{"compound": "Mg3CdO4", "space_group": "Pm-3m", "system": "on the lattice of Mg3ZnO4", "method": "LAK", "calculated VBM–CBM gap [eV]": 2.51}
{"compound": "tetragonal AlMn3", "space_group": "I4/mmm, no. 139", "system": "-2% biaxial strain in the (001) plane", "method": "optB86b-vdW", "calculated VBM–CBM gap [eV]": 0.00}
{"compound": "monoclinic HILi6S2", "space_group": "C2, no. 5", "method": "HSE06@PBE", "calculated VBM–CBM gap [eV]": 4.02}
{"compound": "trigonal C2SiZr", "space_group": "P3m1, no. 156", "system": "P3m1 order with 25% unlike pairs", "method": "HSE06", "calculated VBM–CBM gap [eV]": 1.35}